[HSE06] Cr₂ScRbO₈ (No. 164), (0001) facet, outermost layer half a plane of Rb, subsurface O, from the bulk band edges: ionization energy = 7.03 eV
[r2SCAN+rVV10 with HSE06 band edges] SbAsSe₃ (No. 62), Ge dopant on an As site, at the chemical potential limit most favorable to the defect: formation energy with Fermi level at valence band top (charge -1) = 0.91 eV
[HSE06] ordered SrSe₀.₅S₀.₅ (No. 123), (001) facet, outermost layer SrS, subsurface SrSe, from the bulk band edges: ionization energy = 4.85 eV
[r2SCAN+rVV10] SiSe₂ (No. 14), hole trapped by its own lattice distortion (remark: no self-trapped carrier was found): trapping energy = 0.00 eV